Task: estimate the WC result for hexagonal diamond silicon (+1.2% (0001) biaxial strain).
Answer: calculated direct gap Eg,dir 0.760 eV
When unstrained Si (Fd-3m) is measured, the smallest direct gap is 3.5 eV (298 K, at zone centre).